removal of one oxygen atom from an isolated PtOBr molecule to leave PtBr / r2SCAN-D4//ωB97X-D3(BJ) (remark: not checked against measurements; a ground state's spin is unsure) / BDE at 0 K 4.68 eV
the gas-phase dissociation InCl3(OMe2) → InCl2(OMe2) + Cl / PBE0-D3(BJ)//ωB97X-D3(BJ) (remark: not checked against measurements) / BDE at 0 K 3.89 eV
removal of one fluorine atom from an isolated SiFCl2Br molecule to leave SiCl2Br / B2GP-PLYP-D3(BJ)//ωB97X-D3(BJ) (remark: not checked against measurements) / BDE at 0 K 6.46 eV
reaction AsH(OH)(g) → AsH(g) + OH(g) / B2GP-PLYP-D3(BJ)//ωB97X-D3(BJ) (remark: not checked against measurements) / BDE at 0 K 3.25 eV
the gas-phase dissociation GaMe2(dmp) → GaMe2 + dmp, dmp: 3-dimethylaminopropyl / B2GP-PLYP-D3(BJ)//ωB97X-D3(BJ) (remark: not checked against measurements) / BDE at 0 K 3.89 eV
reaction GaH3(PH3)(g) → GaH3(g) + PH3(g) / CCSD(T)//ωB97X-D3(BJ) (remark: not checked against measurements) / BDE at 0 K 0.46 eV
the gas-phase dissociation Mo(C2Me2)(CO)4 → Mo(C2Me2)(CO)3 + CO, C2Me2: 2-butyne / r2SCAN-D4//ωB97X-D3(BJ) (remark: not checked against measurements) / BDE at 0 K 1.78 eV
the gas-phase dissociation Ti(NH2)2(NMe2)2 → Ti(NH2)2(NMe2) + NMe2 / ωB97M-V//ωB97X-D3(BJ) (remark: not checked against measurements) / BDE at 0 K 3.09 eV
the gas-phase dissociation CrOF4 → CrF4 + O / r2SCAN-D4//ωB97X-D3(BJ) (remark: not checked against measurements; the double hybrid and the other functionals disagree) / BDE at 0 K 2.68 eV
removal of one hydrogen atom from an isolated CH2FCHF molecule to leave CH2FCF, parent molecule: 1,2-difluoroethyl radical / PBE0-D3(BJ)//ωB97X-D3(BJ) (remark: not checked against measurements) / BDE at 0 K 3.98 eV
reaction W(CO)5(N2)(g) → W(CO)4(N2)(g) + CO(g) / ωB97M-V//ωB97X-D3(BJ) (remark: not checked against measurements) / BDE at 0 K 1.83 eV
removal of one bromine atom from an isolated CClBr3 molecule to leave CClBr2 / r2SCAN-D4//ωB97X-D3(BJ) (remark: not checked against measurements) / BDE at 0 K 2.09 eV
removal of one iodine atom from an isolated SiClI2 molecule to leave SiClI / r2SCAN-D4//ωB97X-D3(BJ) (remark: not checked against measurements) / BDE at 0 K 1.76 eV
gas-phase dissociation InMe2(CH2tBu) → InMe2 + CH2tBu / PBE0-D3(BJ)//ωB97X-D3(BJ) (remark: not checked against measurements) / BDE at 0 K 2.48 eV
gas-phase dissociation AlH2(NEtMe2) → AlH(NEtMe2) + H / CCSD(T)//ωB97X-D3(BJ) (remark: not checked against measurements) / BDE at 0 K 2.49 eV
reaction AlH(SiH3)(g) → AlH(g) + SiH3(g) / PBE0-D3(BJ)//ωB97X-D3(BJ) (remark: not checked against measurements) / BDE at 0 K 1.68 eV